Calculated properties

1. CuAu-I ordered GaInAs$_2$ (space group P-4m2), Cu$_\text{Ga}$, total magnetic moment 1 μB for q = -1 and 0 μB for q = -2: HISS (remark: from an extrapolated curve; such barriers missed their lab check, and real ones can be far lower) classical thermal barrier for hole capture from the 1D configuration-coordinate model, starting charge state -2 0.46 eV
2. α-gallium nitride, B$_\text{Ga}$-Li$_\text{Ga}$ pair, total magnetic moment 0 μB for q = 0 and 1 μB for q = -1: HISS (remark: the same atoms are lower as another defect; a lower electronic state was found; the carrier changes its orbital on the way; one vibration describes it poorly; from an extrapolated curve; such barriers missed their lab check, and real ones can be far lower) classical electron capture barrier at charge 0 from the configuration coordinate diagram 0.12 eV